DFT results

According to r²SCAN, Ca2Ga in P-62m has a ⟨V_Bader⟩(Ca) of 17.7 Å³ and a ⟨V_Bader⟩(Ga) of 54.0 Å³.